Computed values

PBEsol gives the (010) surface of TeO2 [Fdd2] (10.6 Å film) an electron affinity of 2.93 eV. PET-MAD-S 1.6 (machine-learned potential) gives Sr4Cu4Si7Ge [Cm] (remark: doubtful: this method may have relaxed the cell to another structure than the given one) an energy of mixing from SrCuSi2 and SrCuGe2 in the Cmcm structure of -1.668 meV/atom. r2SCAN gives the HgSnSe(11-20) surface [No. 156] (4.1 Å film) an electron affinity of 3.63 eV. r2SCAN predicts that the Mg₄GaSn(1 0 1) surface [No. 123] (7.6 Å film) has a surface energy of 0.62 J/m2.